Computed values

Calculations on TiSb2 on InP(001) with r²SCAN yield an interfacial energy σ of 0.80 J m⁻².